Calculated properties

Crystal  Space group  Case  Theory  Remark  Result
additional potassium atom in the amorphous TaC matrix  -  relaxed from the largest voids, site-averaged  r²SCAN  a learned potential made the glass  Bader charge of K at the saddle point of the lowest-barrier hop 0.58 e; Bader volume of K at the transition state of the easiest hop 14.0 Å3; atomic magnetic moment of K at the saddle of the minimum-barrier hop 0 Bohr magnetons; NN distance of K (saddle point, lowest-barrier hop) 2.50 Å
RuTi  Pm-3m  K migration by the vacancy mechanism, on Ti's site, paired with a vacancy of Ti  r²SCAN  -  q_Bader(K) at the transition state 0.48 e; K magnetic moment at the saddle point 0 Bohr magnetons; relaxation volume at the saddle point 8.6 Å3; closest K-Ru contact in the saddle-point configuration 2.73 Å; closest K-Ti contact in the saddle-point configuration 3.08 Å